La₂SnO₂ [I4/mmm] / r²SCAN+SOC / calculated band gap: 0.00 eV